When the reaction O-H* + GeCl4 + MeNH2 → O-GeCl3* + MeNH2·HCl (first ligand exchange) on α-cristobalite SiO2(101) surface with 4.9 single silanol groups/nm² (1.63 nm² supercell) is calculated with transition-state theory on HSE06-D3(BJ)//r²SCAN+rVV10 with a ωB97M-V cluster correction (remark: r2SCAN+rVV10 missed its lab check on barriers; the products lie above the transition state), the log10(k/s⁻¹) from the adsorbed state at 100 °C is 6.0, the log10(k/s⁻¹) from the adsorbed state at 200 °C is 7.2, the log10(k/s⁻¹) from the adsorbed state at 300 °C is 7.9 and the log10(k/s⁻¹) from the adsorbed state at 400 °C is 8.4.
When the reaction GeH3SiH3(g) + H* → GeH3* + SiH4(g) (exchange with a surface group; the molecule's Ge atom gives one of its own H atoms to the leaving group, and takes the surface's) at a surface Ge atom next to Si on H:Si(001)-2×1 (2.36 nm² supercell) is calculated with transition-state theory on rev-vdW-DF2//r²SCAN+rVV10 (remark: not checked against measurements), the log10(k/s⁻¹) from the adsorbed state at 800 °C is 7.2 and the log10(k/s⁻¹) from the adsorbed state at 1000 °C is 8.2.
We ran transition-state theory on rev-vdW-DF2//r²SCAN+rVV10 on the reaction B(CH3)3(g) → B(CH3)2* + CH3* (dissociative adsorption) at neighbouring atoms of two dimers in one row (bare Si and bare Si) on otherwise H-terminated Si(001)-(2×1) (2.36 nm² surface cell) (remark: r2SCAN+rVV10 missed its lab check on barriers) and found that its log10(k/s⁻¹) from the adsorbed state at 400 °C is 10.7, its log10(k/s⁻¹) from the adsorbed state at 600 °C is 11.2, its log10(k/s⁻¹) from the adsorbed state at 800 °C is 11.5 and its log10(k/s⁻¹) from the adsorbed state at 1000 °C is 11.7.
We ran transition-state theory on RPBE//r²SCAN+rVV10 on the reaction Si-N-H* + BCl3 → Si-N-BCl2* + HCl (next cycle's ligand exchange; following N-H* + SiCl4 → N-SiCl3* + HCl and then N-SiCl3* + NH3 → N-SiCl2(NH2)* + HCl and then N-SiCl2(NH2)* + NH3 → N-SiCl(NH2)2* + HCl and then N-SiCl(NH2)2* + NH3 → N-Si(NH2)3* + HCl; the grafted Si is bonded to one NH of the surface) on (0001)-oriented beta-Si3N4 with surface concentrations of 6.0 NH2/nm2 and 6.0 NH/nm2 (1.50 nm² supercell) (remark: r2SCAN+rVV10 missed its lab check on barriers) and found that its log10(k/s⁻¹) from the adsorbed state at 100 °C is 1.2, its log10(k/s⁻¹) from the adsorbed state at 200 °C is 3.8, its log10(k/s⁻¹) from the adsorbed state at 300 °C is 5.4 and its log10(k/s⁻¹) from the adsorbed state at 400 °C is 6.6.
When the reaction O-H* + AlMe3 → O-AlMe2* + CH4 (first ligand exchange) on Ge(100)-(2×1), with one OH and one H on each dimer, and every OH on the same side of the row (1.28 nm² cell) is calculated with transition-state theory on HSE06-D3(BJ)//r²SCAN+rVV10 (remark: r2SCAN+rVV10 missed its lab check on barriers), the log10(k/s⁻¹) from the adsorbed state at 100 °C is 3.0, the log10(k/s⁻¹) from the adsorbed state at 200 °C is 5.1, the log10(k/s⁻¹) from the adsorbed state at 300 °C is 6.5 and the log10(k/s⁻¹) from the adsorbed state at 400 °C is 7.5.